Q: What does HISS give for an O vacancy near the interface of SiO2 on 4H-SiC(11-20) (4.9 Å into the amorphous SiO2 from interface 1, at a site bonded to 2 Si) (remark: one site in one model; a metastable level in HSE06; not converged with the cell's size; the same calculation in HSE06 missed its lab check)?
A: The defect level (+2/+1) above EV of 4H-SiC is 2.47 eV.

Q: What does optB88-vdW//rev-vdW-DF2 give for the reaction BBr* + H* → HBr* + B* on Mo(110) (remark: not checked against measurements)?
A: The reaction energy with each species adsorbed separately is 1.68 eV.

Q: What does r²SCAN give for a free-standing 1.17 nm thick (110) film of Ta (Im-3m) (5 atomic layers, with 6.5 O atoms/nm² adsorbed in an ordered layer on the top face)?
A: The relaxed interlayer distance between layers 1 and 2 from the top is 2.311 angstrom, the relaxed interlayer distance between layers 2 and 3 from the top is 2.331 angstrom and the relaxed interlayer distance between layers 3 and 4 from the top is 2.340 angstrom.

Task: estimate the r2SCAN+rVV10 result for the reaction O-H* + O-MoOCl3* → (O)2MoOCl2* + HCl (later ligand exchange; following O-H* + MoOCl4 → O-MoOCl3* + HCl; the grafted Mo is bonded to one O and one OH of the surface) on amorphous SiO2 with 4.1 OH groups per square nanometer (periodic surface cell, 1.45 nm²) (remark: this method missed its lab check on barriers; one patch of a glass that a learned potential made).
Answer: activation barrier 1.11 eV and Ea,rev (from adsorbed products) 0.70 eV